Calculated properties

Formula; Symmetry; Case; Functional; Remark; Result
clean α-Al₂O₃(0001) surface; -; "C atom (bonded to H, O and 2 C; one of 4 alike) of intact adsorbed Ti(OiPr)4, adsorbed at a surface density of 0.73 × 10¹⁴ per cm²"; PBEsol ΔSCF on r2SCAN+rVV10 geometries; not checked against measurements; core-level C 1s binding-energy shift (relative to C bonded to H, O and 2 C in gaseous Ti(OiPr)4) -0.29 eV
gas-phase ion-pair formation e⁻ + WOCl4(SMe2) → WCl4(SMe2)⁺ + O⁻ + e⁻; -; -; B2GP-PLYP-D3(BJ)//ωB97X-D3(BJ); not checked against measurements; minimum energy thermochemically required for the reaction at 0 K 12.01 eV
single gas-phase pair of neutral B and Nb atoms; -; lowest electronic state found, unrestricted calculation; scalar-relativistic r2SCAN; -; "expectation value of the S² operator with the atoms 0.9 Å apart 1.00; expectation value of the S² operator with the atoms 1 Å apart 2.06; expectation value of the S² operator with the atoms 1.1 Å apart 2.03; expectation value of the S² operator with the atoms 1.2 Å apart 2.03; expectation value of the S² operator with the atoms 1.3 Å apart 2.03; expectation value of the S² operator with the atoms 1.4 Å apart 2.02"
gaseous IrCp; -; name: (cyclopentadienyl)iridium; PBE0-D3(BJ)//ωB97X-D3(BJ); not checked against measurements; "first vertical ionization energy 6.58 eV; adiabatic ionization energy 6.44 eV; vertical electron affinity (VEA) 1.02 eV; adiabatic electron affinity EA_ad 1.11 eV; anion vertical detachment energy 1.20 eV"
clean C54-TiSi₂(001); -; "surface Ti atom (bonded to 8 Si, and to F of the adsorbate; 0.1 Å above the adsorbate-free surface's top heavy atom; one of 3 alike) beside reacted SF6 (split into F3S (on Si) and 3 × F (on Ti)), adsorbed at a surface density of 0.64 × 10¹⁴ per cm²"; PBEsol ΔSCF on r2SCAN+rVV10 geometries; "its lab check passed, but had no case like this; the thin slab distorts; the surface is metastable, as it has a lower form; other products may be lower"; Ti 2p3/2 relative binding energy (substrate line set to zero) 1.03 eV
H-terminated 4H-SiC(0001̄) with bilayer steps; -; "reaction SiH4(g) + H* → SiH3* + H2(g) (exchange with a surface group; the molecule's Si atom gives one of its own H atoms to the leaving group, and takes the surface's) at a surface Si atom at a step's edge, surface supercell of 2.62 nm²"; RPBE//r2SCAN+rVV10; not checked against measurements; "forward reaction barrier from the adsorbed state 2.23 eV; ΔE‡ measured from the infinitely separated reactants 2.35 eV; reverse activation energy from the adsorbed products 1.83 eV; overall reaction barrier, maximum energy rise from any state to a subsequent state, including product desorption 2.35 eV"
SiO₂(101) (α-cristobalite, 4.9 Si-H/nm²); -; reaction Si-H* + HfCl4 → Si-Cl* + HfHCl3, supercell area of 1.63 nm²; ωB97M-V//r2SCAN+rVV10; r2SCAN+rVV10 missed its lab check on barriers; "transition-state energy relative to the adsorbed state 1.05 eV; transition-state level, with the zero of energy at the separated reactants 0.61 eV"
hydroxylated monoclinic ZrO2(-111), with 4.5 bridging OH per nm²; -; reaction O-H* + GaMe3 → O-GaMe2* + CH4 (first ligand exchange), 1.33 nm² cell; transition-state theory on r2SCAN+rVV10; this method missed its lab check on barriers; "log10(rate/s⁻¹) per free site from the gas at 1 Torr, 300 °C 2.5; log10(rate/s⁻¹) per free site from the gas at 1 Torr, 400 °C 1.9; log10 of the rate constant in s⁻¹ from the adsorbed state at 100 °C 0.8; log10 of the rate constant in s⁻¹ from the adsorbed state at 200 °C 3.2; log10 of the rate constant in s⁻¹ from the adsorbed state at 300 °C 4.9; log10 of the rate constant in s⁻¹ from the adsorbed state at 400 °C 6.0"
sinoite (disilicon dinitride oxide); -; nearest-neighbor V_O–Al_Si pair, charge -1, atom: Al with 3 N at 1.85 to 1.87 Å, part of the defect; PBEsol ΔSCF on r2SCAN geometries; such values missed their lab check, which had only other elements; Al 2p binding energy minus that of aluminum substituting for silicon in charge state -1 0.14 eV
beta-gallium oxide; C2/m; nearest-neighbor N_O–Hf_Ga pair, defect charge 0, O site with CN = 4 and Ga site with CN = 6, C1 point symmetry; r²SCAN; -; "defect bond length d_N-Ga (shortest) 1.851 angstrom; net spin magnetic moment 0 Bohr magnetons"
Si₃₆O₇₅H₆ model of amorphous SiO₂ with a 1:6 OH-to-Si ratio; -; one CO2 molecule, guest in the most stable position of one cell, its centre 2.85 Å from the nearest atom of the empty glass, nearest guest–host pair O–H at 1.96 Å; PBE0-D3(BJ) on r2SCAN+rVV10 geometries; "not checked against measurements; the glass is a bond-switching model"; ΔE_sol (free gas → dissolved state, negative if exothermic) -0.42 eV
tetragonal P42/nmc HfO₂ with Dy substituting 6.25% of the cation sites and charge-compensating vacancies on 1.56% of the O sites; -; fully relaxed, single Hf₃₀Dy₂O₆₃ SQS; HSE06 on r2SCAN+rVV10 geometries; the same calculation in r2SCAN+rVV10 missed its lab check; energy relative to the polar o-phase (Pca2_1) 38.5 meV per formula unit
thermal ALD of NiSi2 on Si-terminated NiSi2(111) from NiCp(NO), then Si2Cl6, then H2; -; doses: 10 Pa for 2 s then 100 Pa for 10 s then 100 Pa for 10 s, with 5 s purges; a mean-field microkinetic model on optB88-vdW//rev-vdW-DF2 (worse than guessing on published processes); "this model missed its lab check; growth from the precursor alone may be false; the model has no sink for the precursor's carbon, so any that stays limits growth; some by-products' volatility is assumed; saturation is unsure, as dense layers rebuild the surface; no growth of NiSi2, with solid Si3N4 favoured; that may be false, as this functional puts deposition too far uphill"; "net Ni deposition per ALD cycle at 100 °C 0.00 atoms/nm²; net Si deposition per ALD cycle at 100 °C 0.00 atoms/nm²"
amorphous In-Ga-Zn-O (In:Ga:Zn = 4:2:3); -; "O atom (bonded to 3 In; 2.50 Å from the defect) at an O vacancy holding one H (charge -1; as H on metal; the missing O was bonded to 1 In, 1 Ga and 1 Zn; nearest metals Ga at 1.4 Å, In at 1.8 Å, Zn at 2.2 Å, In at 3.2 Å and Zn at 3.3 Å)"; LAK on r2SCAN geometries; "such values missed their lab check; a learned potential made the glass; it may ionize in a larger cell; metals trap two of the electrons, and in HSE06 such forms are almost never as stable as charge +1"; nuclear quadrupole coupling constant C_Q of ¹⁷O 5.89 MHz
β-silicon nitride; -; nearest-neighbor Oᵢ–Hᵢ pair, net magnetization 1 μB (q = -2), 0 μB (q = -3), metastable geometry for q = -3; r²SCAN; "one charge is never the lowest (negative U); the pair isn't bound at some charges; one charge would lose its carrier to a band; from an extrapolated curve; such values missed their lab check"; "Franck–Condon relaxation energy in charge state -3 after a vertical transition from charge state -2 1.48 eV; electron–phonon coupling strength (Huang–Rhys factor) in charge state -3, from the geometry of charge state -2 27"
single gas-phase pair of neutral Be and Hf atoms; -; lowest electronic state found, unrestricted calculation; scalar-relativistic r2SCAN; -; "N_α − N_β at R = 1 Å 0.00; N_α − N_β at R = 1.1 Å 0.00; N_α − N_β at R = 1.2 Å 0.00; N_α − N_β at R = 1.3 Å 0.00; N_α − N_β at R = 1.4 Å 0.00; N_α − N_β at R = 1.5 Å 0.00"